Calculated properties

LAK on r2SCAN geometries gives an O atom (bonded to 1 In, 2 Ga and 1 Zn; 3.23 Å from the defect) at an O vacancy holding one H (charge -1; as H on metal; the missing O was bonded to 2 Ga and 2 Zn; nearest metals Ga at 1.6 Å, Zn at 1.7 Å, Zn at 2.0 Å, Ga at 2.5 Å and Zn at 3.4 Å) in amorphous InGaZnO4 (cooled at 3 K/ps) (remark: such values missed their lab check; a learned potential made the glass; it may ionize in a larger cell; metals trap two of the electrons, and in HSE06 such forms are almost never as stable as charge +1) a ¹⁷O quadrupolar coupling constant C_Q of -3.10 MHz.
LAK on r2SCAN geometries gives an In atom (bonded to 5 O at 2.10 to 2.22 Å) in non-crystalline In–Ga–Zn oxide with [In]:[Ga]:[Zn] = 2:3:1 (sample 7, generated by quenching, no defect introduced) (remark: such values missed their lab check, which had only other elements; a learned potential made the glass) a quadrupole coupling constant C_Q of ¹¹⁵In of 186 MHz.
PBEsol on HSE06 geometries predicts that Bi on Y's site in cubic Y2O3 (space group Ia-3) (charge +1, spin 1/2, on the Y site with 6 O at a mean 2.28 Å, about S6 symmetry, nucleus: O with 1 Bi at 2.26 Å and 3 Y at 2.29 to 2.37 Å, 2.26 Å from the atom with the most spin, mean of 6 alike) (remark: this charge is never the stable one) has an isotropic hyperfine parameter a for ¹⁷O of -30.1 MHz, a uniaxial hyperfine constant b of the oxygen-17 nucleus (A∥ = a + 2b) of -17.4 MHz, a ¹⁷O quadrupolar coupling constant CQ of -3.94 MHz and a ∫(ρ↑ − ρ↓) dV over the atom's Voronoi cell of 0.117 electrons.
HSE06 predicts that a C vacancy near the SiO2/4H-SiC(1-100) interface (5.6 Å into the 4H-SiC from interface 2, at a site bonded to 4 Si, Fermi level at the VBM of 4H-SiC, against graphite) (remark: one site in one model; not checked against measurements) has a ΔEf, charge state +2 of 1.65 eV, a ΔEf, charge state +1 of 3.20 eV, a ΔEf, charge state 0 of 4.88 eV, a ΔEf, charge state -1 of 7.52 eV and a ΔEf, charge state -2 of 10.29 eV.
r2SCAN+rVV10//rev-vdW-DF2 gives the reaction Ni(EtCp)2* + H* → Ni(EtCp)* + EtCpH* on Ni/Si-terminated NiSi(010) (axes b < a < c) (EtCpH: 1-ethylcyclopentadiene) (remark: this method puts whole depositions too far uphill) a reaction energy for separately adsorbed reactants and products of -2.85 eV.
G0W0@ωB97X-D3(BJ)//ωB97X-D3(BJ) predicts that gaseous Sc(SiH3)3 (name: tris(silyl)scandium) (remark: not checked against measurements) has an ionisation energy of occupied level 1, counted from the highest, degenerate levels grouped of 8.8 eV, an ionisation energy of occupied level 2, counted from the highest, degenerate levels grouped of 10.2 eV, an ionisation energy of occupied level 3, counted from the highest, degenerate levels grouped of 12.2 eV and an ionisation energy of occupied level 4, counted from the highest, degenerate levels grouped of 17.3 eV.
rev-vdW-DF2 predicts that atomic N on Al(CH3)-precovered (5.5 nm⁻²) Al/Co-terminated CoAl(110) (slab cell with a surface area of 0.91 nm²) has a net QTAIM charge on the adsorbate of -1.68 e, a ΔΦ (after minus before adsorption) of -0.14 eV and a highest harmonic wavenumber of the adsorbate of 750 1/cm.
HSE06 ΔSCF on r2SCAN+rVV10 geometries gives a surface O atom (bonded to Si, and to Sb of the adsorbate; 0.3 Å below the adsorbate-free surface's top heavy atom) beside the adsorbed product of the step O-SbCl2* + H2S → O-SbCl(SH)* + HCl (earlier: SbCl3 binds at O-H and loses Cl as HCl) on α-cristobalite SiO2(101) with 4.9 single silanols per nm² (coverage 0.61 per nm²) (remark: its lab check passed, but had no case like this; the product may have lower forms; less sure, as electrons probably drifted into a level that the hole pulls down) an O 1s binding energy (referenced to the vacuum level of the adsorbate-free surface, calibrated to one measured line) of 536.98 eV and an O 1s core-level shift with respect to the substrate line of -0.97 eV.
r2SCAN predicts that an O atom (bonded to 1 In and 2 Ga; 2.55 Å from the defect) at an O vacancy with one H 2.3 Å away (charge -1; as H on metal; the missing O was bonded to 1 In and 3 Ga; the metals nearest to the vacant site are Ga at 1.6 Å, Ga at 1.7 Å, Ga at 2.3 Å, In at 2.7 Å and Ga at 3.3 Å) in a-InGaO (In:Ga = 1:2) (remark: such values missed their lab check; a learned potential made the glass; metals trap two of the electrons, and in HSE06 such forms are almost never as stable as charge +1) has a ¹⁷O quadrupolar coupling constant C_Q of 5.43 MHz and an asymmetry parameter of the nuclear quadrupole interaction of 0.79.
PBEsol on r2SCAN geometries gives potassium diffusion via vacancies in trigonal diniobium nitride (space group No. 162) (substitutional on the Nb site, paired with a Nb vacancy, chemical potentials limited by the elemental phases or spontaneous vacancy formation, competing compounds neglected) (remark: the same calculation in r2SCAN missed its lab check; diffusion in real samples may be far faster) a Q with thermal equilibrium vacancies (Nb-rich limit) of 6.18 eV and a Q with thermal equilibrium vacancies (N-rich limit) of 4.57 eV.
r2SCAN ΔSCF predicts that the Sn_In–Zn_Ga pair in CuAu-I ordered InGaAs2 (In and Ga in alternate (001) planes (the real alloy is mostly random), charge 0, atom: As with 1 Ga at 2.48 Å, 1 Zn at 2.51 Å, 1 Sn at 2.60 Å and 1 In at 2.63 Å, 2.5 Å from the defect) (remark: such values missed their lab check; one k-point can split like atoms by about 0.3 eV) has a ΔEB(As 3d) relative to the perfect crystal of 0.08 eV, an initial-state component of the arsenic 3d XPS chemical shift, referenced to the defect-free host of 0.09 eV and a screening contribution to the As 3d binding-energy shift with respect to the pristine crystal of -0.01 eV.
r2SCAN on HSE06 geometries predicts that O on P's site next to interstitial H in zinc-blende GaP (space group F-43m) (charge +1, spin 1/2, about Cs symmetry, nucleus: Ga with 4 P at 2.35 to 2.36 Å, 3.73 Å from the atom with the most spin, mean of 2 alike) (remark: this charge is never the stable one; the isotropic part lacks core polarization; in a test radical the isotropic part was over 25% off the all-electron value) has a Fermi contact term for ⁶⁹Ga of 72.1 MHz and an axial hyperfine coupling constant b of ⁶⁹Ga (with A∥ = a + 2b) of 5.32 MHz.
r2SCAN with semicore states predicts that an O atom (bonded to 4 Zn at 1.89 to 2.10 Å) in a-GaZnO (Ga:Zn = 1:5) (sample 4, generated by quenching, no defect introduced) (remark: such values missed their lab check; a learned potential made the glass) has a ¹⁷O quadrupolar coupling constant C_Q of -2.84 MHz.
r2SCAN+rVV10//rev-vdW-DF2 predicts that the reaction AlH3(N(CH3)3)* → AlH2(N(CH3)3)* + H* on Al/Sc-terminated Al3Sc(111) precovered with 2.5 Me-amd per nm² (2.03 nm² cell, Me-amd: N,N'-dimethylacetamidinate) (remark: the same calculation in rev-vdW-DF2 missed its lab check on clean surfaces' barriers; the layer rearranges into a higher form than its reference, and a lower one may exist; it may split as it lands) has a forward activation barrier from the adsorbed reactant of 0.04 eV.
r2SCAN predicts that an O atom (bonded to 2 In and 2 Ga; 2.84 Å from the defect) at an O vacancy holding one H (charge +1; as H on metal; the missing O was bonded to 1 In and 2 Ga; nearest metals Ga at 1.9 Å, In at 2.1 Å, Ga at 2.4 Å, Zn at 2.8 Å and In at 3.6 Å) in non-crystalline In–Ga–Zn oxide with [In]:[Ga]:[Zn] = 1:2:1 (remark: not checked against measurements; a learned potential made the glass; without the cell's charged background, about 0.2 eV higher per unit of positive charge; with the core hole its sign may differ) has an initial-state ΔBE(O 1s) vs. the O mean in the defect-free film of 0.48 eV and a defect-induced initial-state shift in the O 1s binding energy of the same atom of 0.18 eV.
PBEsol + non-self-consistent spin-orbit coupling on rescaled r2SCAN geometries gives a free-standing 1.26 nm thick (101) film of tetragonal Ru2Al3 (space group No. 139) (21 atomic planes thick, aluminum outermost on each side, initially 0.58 Å from the aluminum plane beneath, conduction along [1-1-1] at 300 K) (remark: not checked against measurements) a Sharvin conductance per width GSh/W at a Fermi-level offset of -0.2 eV of 4.74 G₀/nm, a Sharvin conductance per width GSh/W at a Fermi-level offset of -0.1 eV of 5.62 G₀/nm, a Sharvin conductance per width GSh/W at a Fermi-level offset of +0.1 eV of 4.46 G₀/nm and a Sharvin conductance per width GSh/W at a Fermi-level offset of +0.2 eV of 3.58 G₀/nm.
B3LYP-D4/C-PCM predicts that the first transition state in the aqueous cleavage of the Si-Si bond of Si(SiH3)2(OH)-SiH3 (a cluster model of silicon) by OH⁻ (2 further explicit waters, etchant at 1 mol/L, associative path; at this point: Si-O forms and H transfer) has a r(Si–Si_leaving) of 2.344 Å, a modulus of the imaginary frequency ωi of 76 1/cm, an interatomic distance r(Si-O) for the developing bond of 2.510 Å and an angle between the forming bond and the leaving-group bond of 78 degrees.
ωB97M-V/C-PCM//B3LYP-D4 gives Si–N bond cleavage by aqueous OH⁻ in the silicon nitride cluster model Si(NH2)3-NH2 (extra explicit waters: 2, etchant: 1 M, mechanism: associative) (remark: this method missed its lab check; ωB97M-V's Si-N barriers are far below those from measured etch rates) an overall free-energy barrier ΔG‡ (25 °C, largest climb from the reactants or any earlier minimum) of 68.8 kJ/mol and a per-bond log10 TST rate (rate in s⁻¹) for 1 M etchant at T = 25 °C of 0.7.
HSE06 predicts that a Ca_La center in rhombohedral lanthanum aluminate (space group No. 167) (spin-polarized, total moment 1 μB at charge state 0 and 0 μB at charge state -1) (remark: from an extrapolated curve; such barriers missed their lab check, and real ones can be far lower) has a classical thermal barrier for hole capture from the 1D configuration-coordinate model, starting charge state -1 of 0.08 eV and a Marcus barrier for hole capture in charge state -1 of 0.12 eV.
HSE06-D3//r2SCAN+rVV10 predicts that CoCp2 adsorbed on bare β-Ga2O3(010) (not dissociated, surface concentration 0.73E14 cm-2) (remark: not checked against measurements; the surface is metastable, as it has a lower form; at best metastable, as a reacted form is lower in r2SCAN+rVV10) has an adsorption energy (negative if bound) of -1.44 eV.
rev-vdW-DF2 gives SiHI2 adsorbed on Si-terminated CoSi2(111) precovered with 2.7 Me-amd per nm² (1.49 nm² cell, Me-amd: N,N'-dimethylacetamidinate) (remark: this method missed its lab check on clean surfaces; the layer rearranges into a higher form than its reference, and a lower one may exist; an adsorbed state may be short-lived; the layer has a lower arrangement that the search missed; the clean surface's cell may differ in width) a ΔΔE_ads vs. clean surface (positive = weaker binding) of 0.23 eV.
DD-r2SCAN gives the B_Si–La_Hf pair in tetragonal hafnium silicate (space group No. 141) (most favourable atomic arrangement for each defect charge) (remark: not checked against measurements) a lowest principal value of the force dipole tensor at defect charge q = 0 (positive when it dilates the crystal) of 15.2 eV, an intermediate principal elastic dipole component, charge 0 (sign convention: positive = expansive) of 17.5 eV and a largest principal value of the elastic dipole tensor in charge state 0 (positive for lattice expansion) of 25.8 eV.
r2SCAN molecular dynamics predicts that the recoil ejection of HfF from the surface of fluorinated monoclinic HfO2(-111), with 18.3 F per nm² (kick along the outward normal to the group HfF as a whole with ligands that it shared with its neighbours, which has 3 Hf-O, 3 Hf-F and 1 F-Hf bonds to the surface and whose Hf lies 2.23 Å below the highest atom, 1.31 nm² cell at 0 K, one trajectory after a recoil of 22.28 eV, the departing fragment being the kicked atoms with any ligands that hung on them, less any that have broken away) has an E⊥ of the departing fragment at 103.39 fs of 4.76 eV, an E⊥ of the departing fragment at 127.19 fs of 4.27 eV, an E⊥ of the departing fragment at 151.1 fs of 3.86 eV, an E⊥ of the departing fragment at 179.19 fs of 3.77 eV, an E⊥ of the departing fragment at 206.18 fs of 3.11 eV and an E⊥ of the departing fragment at 233.1 fs of 3.14 eV.
r2SCAN+rVV10 predicts that the etch reaction ScF3(s) + 3 NH3(g) → Sc(NH2)3(g) + 3 HF(g) of bulk ScF3 (space group Pm-3m) has an overall energy of reaction per atom etched of 7.94 eV.